Simulation summary

1. perovskite BaZrS$_{3}$: GGA-PBE cell volume per atom 25.3 Å^3/atom
2. monoclinic Hf$_{3}$Ti$_{3}$N$_{4}$O$_{6}$ (No. 8), neutral Ti-on-Hf antisite (TiHf) (site 2 of 3), 48-site supercell, all Δμ = 0 relative to the elemental phases: GGA-PBE (remark: doubtful: it includes the strain energy of another functional's geometry) energy of formation 0.95 eV
3. orthorhombic NbPS (No. 71), (001) surface, thickness t = 12.0 Å: r²SCAN E$_{vac}$ − E$_{F}$ 5.16 eV
4. tetragonal WSi$_{2}$, (100) surface, thickness t = 6.5 Å: WC density of states within about 0.2 eV of the Fermi energy 0.708 states/eV per atom
5. stannite-type Cu$_{2}$CdSnSe$_{4}$, Sb-on-Sn substitution (SbSn), 1 in every 4 substituted: TPSS (remark: doubtful: it includes the strain energy of another functional's geometry) substitution energy E$_{sub}$ 1.09 eV
6. tetragonal GeSiO$_{4}$ (No. 113): PW91 calculated min. direct gap 3.291 eV
7. rhombohedral GeS (No. 160), (11$\bar{2}$0) surface, thickness t = 16.9 Å: BLYP (remark: doubtful: it includes the strain energy of another functional's geometry) γ$_{surf}$ -0.08 J m⁻²
8. NaGaTe₂ (I4/mcm), (101) slab, 15.5 Å film: r²SCAN (remark: doubtful: it includes the strain energy of another functional's geometry) γ$_{surf}$ 0.37 J m⁻²
9. As2Se2S, sheet: LDA calculated energy gap 1.61 eV
10. orthorhombic Si$_{3}$C$_{2}$Ge (No. 20), (110) surface, thickness t = 9.1 Å: HSE03 ionisation energy 4.88 eV
11. alpha-Al$_{2}$O$_{3}$: rigid-ion Morse (force field) shear modulus (VRH average) 134.8 GPa, E$_{Hill}$ 347.6 GPa, elastic stiffness constant C$_{11}$ 488.3 GPa, elastic stiffness constant C$_{12}$ 197.1 GPa, elastic stiffness constant C$_{13}$ 150.2 GPa, elastic stiffness constant C$_{33}$ 501.9 GPa; vs experiment: shear modulus 163.2 GPa (corundum, 298 K, isotropic average), Young's modulus 390 GPa (99% Al2O3 ceramic), C11 497.3 GPa (sapphire, single crystal), C12 162 GPa (corundum, 298 K), C13 110.9 GPa (sapphire, single crystal, 298 K, resonance), C33 492 GPa (sapphire, single crystal)
12. tetragonal Ta$_{2}$VC$_{3}$ (No. 139): GGA-PBE density of states within about 0.4 eV of the Fermi energy 0.433 states/eV per atom, shear modulus (VRH average) 209.9 GPa, E$_{Hill}$ 513.2 GPa, elastic stiffness constant C$_{11}$ 607.8 GPa, elastic stiffness constant C$_{12}$ 233.2 GPa, elastic stiffness constant C$_{13}$ 116.3 GPa
13. Cd4Te3Se (P-43m), neutral Cd interstitial, 32-atom cell: GGA-PBEsol (remark: doubtful) total magnetic moment per cell 0.248 Bohr magnetons, maximum local spin moment 0.061 Bohr magnetons
14. orthorhombic Ge$_{2}$N$_{2}$O (No. 44), (110) surface, thickness t = 11.8 Å: GGA-PBE CBM depth below vacuum 5.12 eV
15. orthorhombic Mg$_{2}$GeO$_{4}$ (No. 74), neutral Mg vacancy (VMg) (site 1 of 3), 28-atom simulation cell: GGA-PBEsol average displacement of first-nearest-neighbor atoms away from the defect site 0.086 Å, maximum host-atom displacement Δr$_{max}$ 0.184 Å
16. SiO$_{2}$, (001)-oriented film, approximately 9 Å thick: LDA ionisation energy 8.14 eV
17. monoclinic SnSSe (No. 10), two-dimensional structure, 5 layers thick: PBE0 calculated min. direct gap 2.297 eV
18. hexagonal ScTaInC (No. 187), neutral O interstitial (O$_\text{i}$), 32-atom simulation cell: GGA-PBEsol maximum host-atom displacement Δr$_{max}$ 0.413 Å
19. orthorhombic BaI$_{2}$ (No. 62): r²SCAN average electronic part of the relative permittivity 3.979, n$_{∞}$ (orientational average) 1.995
20. K, (0001) film, about 8 Å thick: PBE+SOC E$_{vac}$ − E$_{F}$ 2.45 eV
21. half-Heusler ScNiSb (F-43m), neutral Sb vacancy, 48-atom cell: r²SCAN total magnetic moment per cell 1 Bohr magnetons, maximum local spin moment 0.054 Bohr magnetons
22. InGa3As4 (Cm), (010) surface, 8.3 Å film: revTPSS (remark: doubtful: it includes the strain energy of another functional's geometry) γ$_{surf}$ 0.44 J m⁻²
23. cubic Cs$_{2}$AgSbBr$_{6}$, Te-on-Br substitution (TeBr), 1 in every 18 substituted: LDA calculated highest occupied to lowest unoccupied eigenvalue gap 0.000 eV
24. CsBaI3 (Pnma), (010) surface, 10.5 Å film: r²SCAN γ$_{surf}$ 0.20 J m⁻²